Computed values

formula & system & functional & remark & electron-impact TICS at 70 eV [Å²] & electron-impact TICS at 100 eV [Å²] & electron-impact TICS at 200 eV [Å²] & electron-impact TICS at 500 eV [Å²] & electron-impact TICS at 1000 eV [Å²] \\
\hline
gaseous TeHF & name: fluorohydridotellurium & binary-encounter-Bethe (BEB) theory on Hartree-Fock orbitals with an ωB97M-V threshold & not checked against measurements & 5.91 & 5.67 & 4.46 & 2.62 & 1.59 \\
gaseous SeCl & name: selenium monochloride & binary-encounter-Bethe (BEB) theory on Hartree-Fock orbitals with an ωB97M-V threshold & not checked against measurements & 7.15 & 6.71 & 5.04 & 2.83 & 1.68 \\
gaseous LaMe3 & name: trimethyllanthanum & binary-encounter-Bethe (BEB) theory on Hartree-Fock orbitals with an ωB97M-V threshold & not checked against measurements; Hartree-Fock's electronic state may differ from DFT's & 16.9 & 16.0 & 12.2 & 6.90 & 4.12 \\